Relaxed structures from a DFT study of the reaction Si3H8* + Cl* → SiH3SiH2SiH2* + HCl* on Ni-terminated δ-Ni2Si(100) (axes b < a < c) precovered with 5.7 Cl per nm²

They can include metastable forms and reference structures, such as a clean host or a free molecule. Learned potentials proposed many of the starting structures, and made any amorphous part.

A slab (Cl6Ni48Si24), relaxed in rev-vdW-DF2 with the first 32 atoms held:
78
Lattice="10.2355 0 0 -0.551 10.2207 0 0 0 25" pbc="T T F"
Ni 0.311 1.679 6
Ni 7.85 4.234 6
Ni 5.154 6.789 6
Ni 2.457 9.344 6
Ni 4.737 0.949 6.646
Ni 2.041 3.504 6.646
Ni 9.58 6.059 6.646
Ni 6.883 8.614 6.646
Si 9.008 0.055 6.872
Si 6.311 2.61 6.872
Si 3.615 5.165 6.872
Si 0.918 7.72 6.872
Si 2.542 1.332 7.232
Si -0.155 3.887 7.232
Si 7.384 6.443 7.232
Si 4.687 8.998 7.232
Ni 8.507 2.226 7.459
Ni 5.81 4.782 7.459
Ni 3.114 7.337 7.459
Ni 0.417 9.892 7.459
Ni 6.777 0.401 8.104
Ni 4.081 2.956 8.104
Ni 1.384 5.511 8.104
Ni 8.923 8.067 8.104
Ni 0.762 2.154 8.508
Ni 8.3 4.709 8.508
Ni 5.604 7.264 8.508
Ni 2.907 9.819 8.508
Ni 9.268 0.329 9.154
Ni 6.571 2.884 9.154
Ni 3.874 5.439 9.154
Ni 1.178 7.994 9.154
Si 2.297 3.764 9.318
Si 9.833 6.327 9.332
Si 7.136 8.881 9.295
Si 4.987 1.224 9.387
Si 8.717 2.469 9.789
Si 6.05 5.01 9.784
Si 3.356 7.591 9.762
Si 0.649 10.146 9.769
Ni 0.08 4.139 9.895
Ni 7.63 6.694 9.896
Ni 4.936 9.255 9.92
Ni 2.777 1.587 9.952
Ni 7.147 0.883 10.604
Ni 4.534 3.376 10.592
Ni 1.772 5.955 10.569
Ni 9.386 8.49 10.593
Ni 0.346 1.763 11.002
Ni 7.95 4.327 10.992
Ni 5.246 6.82 11.03
Ni 2.493 9.412 11.008
Ni 6.913 8.56 11.521
Ni 1.981 3.514 11.561
Ni 9.588 6.058 11.607
Ni 4.682 0.911 11.673
Si 8.974 0.041 11.898
Si 3.614 5.157 11.913
Si 0.907 7.696 12.045
Ni 3.122 7.336 12.16
Si 4.688 8.976 12.23
Ni 0.375 9.877 12.246
Si 2.53 1.362 12.327
Ni 8.414 2.202 12.277
Si 6.17 2.454 12.289
Si -0.174 3.896 12.263
Ni 5.813 4.686 12.266
Si 7.402 6.414 12.261
Ni 6.812 0.235 13.02
Ni 3.961 3.045 13.007
Ni 1.446 5.503 13.044
Ni 8.874 8.087 13.063
Cl 1.7 0.513 14.231
Cl 9.33 3.1 14.2
Cl 6.628 5.665 14.208
Cl 2.728 4.181 14.537
Cl 0.102 6.852 14.484
Cl 7.483 9.299 14.534
